Computed values

[r2SCAN+rVV10] pristine Ru(0001), Br atom (bonded to Si) of intact adsorbed SiBr4, 0.99 nm⁻² coverage (remark: at best metastable, as a reacted form is lower): r(Br-Si) = 2.21 angstrom, height above the topmost non-hydrogen atom of the adsorbate-free surface = 5.7 angstrom